Calculated properties

NbTaO₄ in Cmmm
functional: DFT (PBEsol)
cell volume per atom: 12 A^3/atom

TiZrMg₂O₆ in P4/mmm, 5 GPa, Cmmm starting geometry
functional: DFT-LDA
cell volume per atom: 12 A^3/atom

MgSnO3 in R32, +1.2% uniaxial strain along [11-20]
functional: DFT (PBEsol)
cell volume per atom: 11 A^3/atom

Al₂Ga in I4/mmm
functional: DFT (PBEsol)
cell volume per atom: 16 A^3/atom